clean Cu(111), surface Cu atom (bonded to 9 Cu, and to I of the adsorbate; 0.1 Å above the adsorbate-free surface's top heavy atom) beside intact adsorbed HI, coverage 1.14 × 10¹⁴ cm⁻²
functional: r2SCAN ΔSCF on r2SCAN+rVV10 geometries
remark: its lab check passed, but had no case like this; at best metastable, as a reacted form is lower
Cu 2p3/2 binding energy (referenced to the Fermi level, calibrated to one measured line): 932.74 eV
Cu 2p3/2 binding energy shift relative to the substrate peak: -0.06 eV
initial-state Cu 2p3/2 chemical shift referenced to the substrate signal: -0.12 eV
final-state (screening) contribution to the Cu 2p3/2 binding energy shift from the substrate line: 0.06 eV